Simulation summary

Within DFT-r2SCAN, LiMoIr6 in P4/mmm is found to have a V/N of 14 Å³/atom.